Simulation summary

Sr2Zn17 (R-3m) by r2SCAN => ρλ along the worst axis 17.7 ×10⁻¹⁶ Ω m²
CoNi5Ir2 (Pbam, no. 55) by r2SCAN => ρλ along the worst axis 8.16 ×10⁻¹⁶ Ω m², current spin polarization 51 %
Fe2ZnGa (P4/mmm, no. 123) by r2SCAN => ρλ along the worst axis 13.1 ×10⁻¹⁶ Ω m²
Sc3Ru3AlGe2 (P-62m, no. 189) by r2SCAN => ρλ along the worst axis 107 ×10⁻¹⁶ Ω m²
Y4Ir3 (R-3m, no. 166) by r2SCAN => ρλ along the worst axis 19.9 ×10⁻¹⁶ Ω m²
CaNi2Ga5 (Immm, no. 71) by r2SCAN => ρλ along the worst axis 20.1 ×10⁻¹⁶ Ω m²
Y2Mg (Cmcm, no. 63) by r2SCAN => ρλ along the worst axis 25.5 ×10⁻¹⁶ Ω m²
NiRhTe4 (C2/m, no. 12) by r2SCAN+rVV10 => ρλ along the worst axis 32.2 ×10⁻¹⁶ Ω m²